At the PBE level, MoGe2 [Pnma] (+1.2% uniaxial strain along [100]) shows a DOS within ~0.4 eV of EF of 0.150 states/eV per atom. According to r2SCAN+rVV10, CoNiSi4 [R-3m] (under biaxial strain of -2.4% in the (0001) plane, other dimensions fixed) has a DOS within ~0.4 eV of EF of 0.161 states/eV per atom.